Calculated properties

[r2SCAN+U] (110)-oriented CrAlMgO4 spinel surface [Imma], top layer a half layer of Mg, then AlCrO4: calculated forbidden gap width at the crystal surface = 2.51 eV